First-principles data

an isolated pair of neutral K and Pt atoms, lowest electronic state found, relative to the separate atoms by scalar-relativistic Hartree-Fock (remark: not checked against measurements; lacks spin-orbit coupling, which matters here) => interaction energy (1.6 Å apart) 10.97 eV, interaction energy (1.8 Å apart) 4.747 eV, interaction energy (2 Å apart) 2.225 eV, interaction energy (2.2 Å apart) 1.069 eV
isolated neutral P–Rh atom pair, zero of energy at infinitely separated atoms, lowest electronic state obtained by scalar-relativistic ωB97M-V (remark: not checked against measurements) => interaction energy (0.5 Å apart) 1246.5 eV, interaction energy (0.6 Å apart) 712.4 eV, interaction energy (0.7 Å apart) 432.5 eV, interaction energy (0.8 Å apart) 268.9 eV, interaction energy (0.9 Å apart) 163.8 eV, interaction energy (1 Å apart) 97.98 eV
isolated neutral Cl–V atom pair, zero of energy at infinitely separated atoms, lowest electronic state obtained by scalar-relativistic CCSD(T) (remark: not checked against measurements) => interaction energy (0.2 Å apart) 7567.2 eV, interaction energy (0.25 Å apart) 4856.0 eV, interaction energy (0.3 Å apart) 3194.1 eV, interaction energy (0.35 Å apart) 2176.8 eV, interaction energy (0.4 Å apart) 1541.5 eV, interaction energy (0.45 Å apart) 1119.0 eV
isolated neutral Li–Ca atom pair, zero of energy at infinitely separated atoms, lowest electronic state obtained by scalar-relativistic r2SCAN (remark: not checked against measurements) => interaction energy (0.7 Å apart) 79.43 eV, interaction energy (0.8 Å apart) 54.61 eV, interaction energy (0.9 Å apart) 37.31 eV, interaction energy (1 Å apart) 25.39 eV, interaction energy (1.1 Å apart) 17.33 eV, interaction energy (1.2 Å apart) 11.98 eV
isolated neutral O–Ar atom pair, zero of energy at infinitely separated atoms, lowest electronic state obtained by scalar-relativistic MP2 (remark: not checked against measurements) => interaction energy (0.35 Å apart) 957.8 eV, interaction energy (0.4 Å apart) 693.7 eV, interaction energy (0.45 Å apart) 520.9 eV, interaction energy (0.5 Å apart) 400.6 eV, interaction energy (0.6 Å apart) 234.5 eV, interaction energy (0.7 Å apart) 131.9 eV
isolated neutral Cr–Sn atom pair, zero of energy at infinitely separated atoms, lowest electronic state obtained by scalar-relativistic Hartree-Fock (remark: not checked against measurements) => interaction energy (0.3 Å apart) 7762.1 eV, interaction energy (0.35 Å apart) 5230.9 eV, interaction energy (0.4 Å apart) 3661.5 eV, interaction energy (0.45 Å apart) 2652.1 eV, interaction energy (0.5 Å apart) 1963.4 eV, interaction energy (0.6 Å apart) 1066.7 eV
an isolated pair of neutral Kr and Ir atoms, lowest electronic state found, relative to the separate atoms by scalar-relativistic MP2 (remark: not checked against measurements; lacks spin-orbit coupling, which matters here) => interaction energy (1.1 Å apart) 142.4 eV, interaction energy (1.2 Å apart) 90.05 eV, interaction energy (1.3 Å apart) 57.35 eV, interaction energy (1.4 Å apart) 36.59 eV, interaction energy (1.5 Å apart) 23.28 eV, interaction energy (1.6 Å apart) 14.73 eV
an isolated pair of neutral S and Xe atoms, lowest electronic state found, relative to the separate atoms by scalar-relativistic PBE0 (remark: not checked against measurements) => interaction energy (0.25 Å apart) 8997.4 eV, interaction energy (0.3 Å apart) 5998.4 eV, interaction energy (0.35 Å apart) 4064.2 eV, interaction energy (0.4 Å apart) 2851.9 eV, interaction energy (0.45 Å apart) 2074.6 eV, interaction energy (0.5 Å apart) 1559.0 eV